First-principles data

According to HSE06-D3(BJ)//r2SCAN+rVV10, the reaction O-Hf(C5H5)(NMe2)2* + OH → O-Hf(C5H5)(NMe2)(OH)* + NMe2 (ligand's substitution by a radical; following O-H* + HfCp(NMe2)3 → O-Hf(C5H5)(NMe2)2* + HNMe2; the grafted Hf is bonded to one O of the surface) on hydroxylated (101) surface of α-cristobalite SiO2, 4.9 OH nm⁻², all single silanols (1.63 nm² cell) (remark: not checked against measurements) has a reaction energy (from the separated reactants to the separated products) of -1.66 eV.
At the scalar-relativistic r2SCAN level, an isolated pair of neutral Cl and Mo atoms (lowest electronic state found) shows an energy of the next electron configuration found above the lowest (0.6 Å apart) of 0.76 eV, an energy of the next electron configuration found above the lowest (0.7 Å apart) of 0.12 eV, an energy of the next electron configuration found above the lowest (0.8 Å apart) of 0.62 eV, an energy of the next electron configuration found above the lowest (0.9 Å apart) of 0.32 eV, an energy of the next electron configuration found above the lowest (1 Å apart) of 0.93 eV and an energy of the next electron configuration found above the lowest (1.1 Å apart) of 0.06 eV.
At the RPBE//rev-vdW-DF2 level, the reaction Al(C2H5)3Cl* + NiCl* → Al(C2H5)2Cl* + Ni(C2H5)Cl* on Al/Ni-terminated NiAl(110) (remark: only an estimate, as no saddle converged; the top lies below the separated reactants or products) shows an activation barrier from the separately adsorbed reactants of -0.09 eV.
According to HSE06, wurtzite ZnO:Na (4.17% of cation sites) with compensating O vacancies (2.08% of O sites) (stress-free, one quasi-random Zn46Na2O47 cell) (remark: not checked against measurements) has a lattice constant a of 3.269 Å and a lattice constant c of 5.239 Å.
According to ωB97M-V//ωB97X-D3(BJ), gaseous AlMe2(vinyl) (name: dimethyl(vinyl)aluminium) (remark: not checked against measurements) has a vertical ionization energy of 9.78 eV and an adiabatic ionization energy of 8.83 eV.
According to B2GP-PLYP-D3(BJ)//ωB97X-D3(BJ), gaseous C6F6 (name: hexafluorobenzene) (remark: not checked against measurements) has an anion vertical detachment energy of 1.48 eV.
At the ωB97M-V//ωB97X-D3(BJ) level, the reactant complex of the gas-phase abstraction Ru(dmpd)2 + CH3 → Ru(CH3C(CH2)CHC(CH2)CH2)(dmpd) + CH4 (doublet; dmpd: 2,4-dimethylpentadienyl) (remark: not checked against measurements) shows an enthalpy at 298 K relative to the separated reactants of -2.7 kJ/mol.
At the r2SCAN level, an O atom (bonded to 1 Ga and 2 Zn at 1.81 to 1.95 Å) in amorphous Ga-Zn mixed oxide with a molar Ga-to-Zn ratio of 1:2 (defect-free, quenched sample 2) (remark: such values missed their lab check; a learned potential made the glass) shows a quadrupole coupling C_Q of ¹⁷O of 4.42 MHz and a field-gradient asymmetry η of 0.26.